According to HSEsol, MgLaCo₂P₂ (P-3m1, #164) has a density of states within about 0.2 eV of the Fermi energy of 0.417 states/eV per atom, an isotropic shear modulus μ (Hill approximation) of 80.03 GPa, an E_VRH of 200.8 GPa, an elastic constant C11 of 245.2 GPa, an elastic constant C12 of 86.72 GPa and an elastic constant C13 of 80.16 GPa.
At the PBEsol level, YPt2Al (R-3m) shows a density of states within about 0.2 eV of the Fermi energy of 0.472 states/eV per atom, an average Fermi velocity of 6.339 10⁵ m/s, an isotropic shear modulus μ (Hill approximation) of 43.65 GPa, an E_VRH of 116.5 GPa, an elastic constant C11 of 216.9 GPa and an elastic constant C12 of 111.9 GPa.
According to HSE06, LuCuSn (P6₃mc, #186) has a density of states within about 0.2 eV of the Fermi energy of 0.106 states/eV per atom.
According to LDA, SrAuAs (P-6m2, #187) has a density of states within about 0.2 eV of the Fermi energy of 0.242 states/eV per atom and an average Fermi velocity of 3.750 10⁵ m/s.
At the vdW-DF3-opt2 level, HfAuCd₂ (F-43m, #216) shows a density of states within about 0.2 eV of the Fermi energy of 0.390 states/eV per atom, an average Fermi velocity of 6.368 10⁵ m/s, an isotropic shear modulus μ (Hill approximation) of 28.01 GPa, an E_VRH of 77.71 GPa, an elastic constant C11 of 125.4 GPa and an elastic constant C12 of 109.5 GPa.
At the r²SCAN+rVV10 level, Zr3Te (P4/mmm) shows a density of states within about 0.2 eV of the Fermi energy of 1.150 states/eV per atom.
At the LDA level, molybdenum diarsenide (C2/m, #12) (at 10 GPa) shows a density of states within about 0.2 eV of the Fermi energy of 0.324 states/eV per atom.
According to LDA, HfZrVN₃ (P3m1, #156) (remark: not the ground state; doubtful) has a density of states within about 0.2 eV of the Fermi energy of 0.515 states/eV per atom.
At the PBEsol level, Sc₂SnAs (R-3m, #166) shows a density of states within about 0.2 eV of the Fermi energy of 0.372 states/eV per atom and an average Fermi velocity of 4.955 10⁵ m/s.
At the r2SCAN level, Ga₂Al₃N₃As₂ (Imm2, #44) shows a density of states within about 0.2 eV of the Fermi energy of 0.051 states/eV per atom.
According to LDA, Pd3In (Pm-3m) (+1.5% biaxial strain in the (111) plane, other dimensions held) has a density of states within about 0.2 eV of the Fermi energy of 0.832 states/eV per atom, an average Fermi velocity of 3.485 10⁵ m/s, an energy difference ΔE with respect to the unstrained lattice of 8.852 meV/atom and a mean in-plane stress σ_∥ (positive = tensile) of 5.924 GPa.
At the vdW-DF2 level, Mo₅IrAl₂ (P-4m2, #115) shows a density of states within about 0.2 eV of the Fermi energy of 0.660 states/eV per atom.
According to PBEsol, ScAuGe (P63mc) (+1% uniaxial strain along [11-20], other dimensions held) has a density of states within about 0.2 eV of the Fermi energy of 0.307 states/eV per atom, an energy difference ΔE with respect to the unstrained lattice of 1.129 meV/atom and a stress along the uniaxial loading direction (positive for tension) of 1.968 GPa.
According to HSE06, PtRhCu2 (Cmmm) has a density of states within about 0.2 eV of the Fermi energy of 0.762 states/eV per atom and an average Fermi velocity of 4.348 10⁵ m/s.
According to HSE12, Ru₃Zn (P-6m2, #187) has a density of states within about 0.2 eV of the Fermi energy of 0.367 states/eV per atom and an average Fermi velocity of 7.591 10⁵ m/s.
At the LDA level, Zr2SSeTe2 (P3m1) (on the lattice of Mo2SSeTe2) shows a density of states within about 0.2 eV of the Fermi energy of 0.851 states/eV per atom.
At the HSE06+D3(BJ) level, TiMo₂Se₆ (P3m1, #156) (-1% biaxial strain in the (0001) plane) shows a density of states within about 0.2 eV of the Fermi energy of 0.088 states/eV per atom, an energy difference ΔE with respect to the unstrained lattice of 2.866 meV/atom and a mean in-plane stress σ_∥ (positive = tensile) of -2.445 GPa.
According to TM, ScInAuAl (Pmmm, #47) has a density of states within about 0.2 eV of the Fermi energy of 0.425 states/eV per atom.
At the HSE06 level, SrAgSi₃ (I4mm, #107) (+1.2% biaxial strain in the (110) plane) shows a density of states within about 0.2 eV of the Fermi energy of 0.186 states/eV per atom, an energy difference ΔE with respect to the unstrained lattice of 2.149 meV/atom and a mean in-plane stress σ_∥ (positive = tensile) of 1.446 GPa.
According to LDA (VWN), CoPdAs (F-43m, #216) (on the lattice of RuPdAs) has a density of states within about 0.2 eV of the Fermi energy of 0.919 states/eV per atom, an average Fermi velocity of 2.847 10⁵ m/s and a largest local magnetic moment (spin contribution) of 0.000 Bohr magnetons.
At the r2SCAN level, La2NiP2 (I4/mmm) (+1.5% biaxial strain in the (100) plane) shows a density of states within about 0.2 eV of the Fermi energy of 0.262 states/eV per atom, an energy difference ΔE with respect to the unstrained lattice of 4.376 meV/atom and a mean in-plane stress σ_∥ (positive = tensile) of 1.855 GPa.
At the r²SCAN+SOC level, Co₂Sn₃Pb (Fmm2, #42) shows a density of states within about 0.2 eV of the Fermi energy of 0.504 states/eV per atom.
At the HSE06 level, NbAu₂Ag (P4/mmm, #123) shows a density of states within about 0.2 eV of the Fermi energy of 0.527 states/eV per atom and an average Fermi velocity of 6.145 10⁵ m/s.
According to LDA (VWN), ScNb₂Al (P4/mmm, #123) (remark: doubtful: the average over energy may be far from the value at the Fermi level itself, and can even change the other way) has a density of states within about 0.2 eV of the Fermi energy of 0.779 states/eV per atom.
According to LDA, niggliite (PtSn) (-1.5% biaxial strain in the (0001) plane) has a density of states within about 0.2 eV of the Fermi energy of 0.384 states/eV per atom and an average Fermi velocity of 9.208 10⁵ m/s.
According to LDA, Y₃PdZn₂ (P-3m1, #164) has a density of states within about 0.2 eV of the Fermi energy of 0.567 states/eV per atom.
At the r2SCAN level, Ge₂STe (I-42d, #122) shows a density of states within about 0.2 eV of the Fermi energy of 0.370 states/eV per atom.
According to WC, Sc6In2O (Fm-3m) has a density of states within about 0.2 eV of the Fermi energy of 1.080 states/eV per atom.
According to WC, L12 TiCo₃ (+0.75% biaxial strain in the (001) plane) has a density of states within about 0.2 eV of the Fermi energy of 1.120 states/eV per atom, an average Fermi velocity of 2.395 10⁵ m/s, a spin polarization P close to the Fermi level of -78.04 % and a largest local magnetic moment (spin contribution) of 1.169 Bohr magnetons.
At the r²SCAN+rVV10 level, Au₈Al (I4/mmm, #139) (remark: doubtful) shows a density of states within about 0.2 eV of the Fermi energy of 0.311 states/eV per atom.
According to LDA, Rh₃Al₅ (Cmm2, #35) has a density of states within about 0.2 eV of the Fermi energy of 0.414 states/eV per atom.
At the r2SCAN level, Ga4BAs3Sb2 (R3m) (on the lattice of Al4BAs3Sb2) shows a density of states within about 0.2 eV of the Fermi energy of 0.051 states/eV per atom.